Calculated properties

tetragonal Rh2Zn3 (P4/m, #83); DFT (r2SCAN); rigidity modulus 68 GPa; tensile modulus 180 GPa
Sc2SiS (Cmcm); r2SCAN+rVV10; rigidity modulus 72 GPa; tensile modulus 177 GPa
L21 Co2TiAl; DFT (r2SCAN); rigidity modulus 122 GPa; tensile modulus 297 GPa
HgInGa3As4S (R3m); r2SCAN+rVV10; rigidity modulus 34 GPa; tensile modulus 88 GPa
orthorhombic SrV3O7 (Pmmn, #59); r2SCAN+U; rigidity modulus 23 GPa; tensile modulus 61 GPa
Ti2CoAl8 (P4/mmm); DFT (r2SCAN); rigidity modulus 81 GPa; tensile modulus 198 GPa
Ca2Ti3O8 (C2/m); r2SCAN+U; rigidity modulus 60 GPa; tensile modulus 158 GPa
orthorhombic KCuHfS3 (Cmcm, #63); DFT (r2SCAN); rigidity modulus 29 GPa; tensile modulus 72 GPa
tetragonal Y5Co2Au (I4/mcm, #140); DFT (r2SCAN); rigidity modulus 11 GPa; tensile modulus 31 GPa
hexagonal InGa3Se4 (P63mc, #186); DFT (r2SCAN); rigidity modulus 14 GPa; tensile modulus 34 GPa
hexagonal LaAuSn (P63mc, #186); r2SCAN+rVV10; rigidity modulus 39 GPa; tensile modulus 101 GPa
cubic BiRhS (P213, #198); DFT (r2SCAN); rigidity modulus 67 GPa; tensile modulus 170 GPa